{"compound": "titanium orthosilicate (TiSiO4)", "space_group": "F-43m", "method": "DFT (PBEsol)", "remark": "doubtful", "m_h* (harmonic average over directions) [m0]": 1.628}
{"compound": "SbPbPO6", "space_group": "P312", "system": "on the lattice of SbPbAsO6", "method": "mBJ", "m_h* (harmonic average over directions) [m0]": 0.796}
{"compound": "ScBiO3", "space_group": "R32", "method": "DFT-LDA", "m_h* (harmonic average over directions) [m0]": 0.787}
{"compound": "Si3Ge3N8", "space_group": "Pm", "system": "+2.4% (001) biaxial strain", "method": "DFT (PBE)", "m_h* (harmonic average over directions) [m0]": 1.216, "mean in-plane stress σ_∥ (positive = tensile) [GPa]": 8.703}